Calculated properties

Compound & Case & Theory & Remark & Lowest segregation energy, referenced to a substitutional site in bulk Cu (negative values favour segregation) [eV] \\
\hline
F impurity at the Σ9 (114)[1$\bar{1}$0] symmetric tilt grain boundary in face-centered cubic Cu & solute coverage of one atom per 1.08 nm² & r2SCAN & this method missed its lab check & -0.48 \\